First-principles data

spinel Ge₂N₄Si ((111)-plane biaxial strain: +2%) was studied in GGA-PBEsol (remark: without LO-TO splitting), where its highest optical phonon frequency at Γ equals 816 cm-1.